When BeZrTe (Cmmm) is calculated with r²SCAN+rVV10, the σ_abs/V for a small spherical nanoparticle in water at λ = 400–700 nm is 13 μm²/μm³ and the σ_abs/V for a small spherical nanoparticle in water at λ = 700–1350 nm is 7.6 μm²/μm³.
We ran r2SCAN on Sr2InSi2 (#65) and found that its σ_abs/V for a small spherical nanoparticle in water at λ = 400–700 nm is 18 μm²/μm³ and its σ_abs/V for a small spherical nanoparticle in water at λ = 700–1350 nm is 9.8 μm²/μm³.
We ran r2SCAN on Rb2Cu2ScS4 (#12) and found that its σ_abs/V for a small spherical nanoparticle in water at λ = 400–700 nm is 5.1 μm²/μm³ and its σ_abs/V for a small spherical nanoparticle in water at λ = 700–1350 nm is 7.3 μm²/μm³.
We ran r2SCAN on YCoRh2B (#123) and found that its σ_abs/V for a small spherical nanoparticle in water at λ = 400–700 nm is 13 μm²/μm³ and its σ_abs/V for a small spherical nanoparticle in water at λ = 700–1350 nm is 3.0 μm²/μm³.
When Sr7Sn3O2 (#65) is calculated with r2SCAN, the σ_abs/V for a small spherical nanoparticle in water at λ = 400–700 nm is 17 μm²/μm³ and the σ_abs/V for a small spherical nanoparticle in water at λ = 700–1350 nm is 6.9 μm²/μm³.
We ran r2SCAN on Ta5Nb4Mo (P4/mmm) and found that its σ_abs/V for a small spherical nanoparticle in water at λ = 400–700 nm is 15 μm²/μm³ and its σ_abs/V for a small spherical nanoparticle in water at λ = 700–1350 nm is 4.9 μm²/μm³.
When Ti6NbRh5 (#71) is calculated with r2SCAN, the σ_abs/V for a small spherical nanoparticle in water at λ = 400–700 nm is 12 μm²/μm³ and the σ_abs/V for a small spherical nanoparticle in water at λ = 700–1350 nm is 3.3 μm²/μm³.
When TiSb2 (#62) is calculated with r2SCAN, the σ_abs/V for a small spherical nanoparticle in water at λ = 400–700 nm is 7.6 μm²/μm³ and the σ_abs/V for a small spherical nanoparticle in water at λ = 700–1350 nm is 2.9 μm²/μm³.